First-principles data

formula  space group  case  method  remark  result
Ru (ruthenium metal)  P63/mmc  randomly placed Ar atoms on Ru sites, defect-to-lattice-site ratio 6.2:100, frozen ions, orientationally averaged  PBEsol + Kubo-Greenwood  -  residual resistivity ρ0 55.4 micro-ohm cm; ρ_res/c (c = defect concentration) 8.9 μΩ cm per % of sites
CuAl2 (copper dialuminide)  I4/mcm  randomly placed Ag atoms on Al sites, 4% of Al sites, equivalent to 2.9 per 100 total lattice sites, no thermal vibrations, isotropic average  PBEsol + Kubo-Greenwood  -  residual resistivity ρ0 8.5 micro-ohm cm; ρ_res/c (c = defect concentration) 3.0 μΩ cm per % of sites
NiAl (nickel monoaluminide)  Pm-3m  randomly placed W atoms on Al sites, 6% of Al sites, equivalent to 2.8 per 100 total lattice sites, no thermal vibrations, isotropic average  LDA + Kubo-Greenwood on PBEsol geometries  -  residual resistivity ρ0 48.3 micro-ohm cm; ρ_res/c (c = defect concentration) 17 μΩ cm per % of sites
amorphous-phase Ti54Al36N10  -  melt-quenched, frozen ions  r²SCAN + Kubo-Greenwood on PBEsol geometries  this method missed its lab check on glasses; a learned potential made the glass  residual resistivity 214 micro-ohm cm